Computed values

Within r²SCAN+rVV10, amorphous SiN0.075 (mass density 2.264 g cm⁻³) (remark: a learned potential made the glass; this method failed its lab check; its conductivities tend to be low) is found to have a vibrational thermal conductivity at 600 K in the Allen–Feldman model of 0.829 W/(m K).